[DFT (r2SCAN)] Ag₃Au₇Sn₂ (P2/m, No. 10): atomic volume = 19.8 Å^3/atom
[r2SCAN+rVV10] Rb₄AgAuSb₂ (C2/m, No. 12): formation energy from the elements = -0.52 eV per atom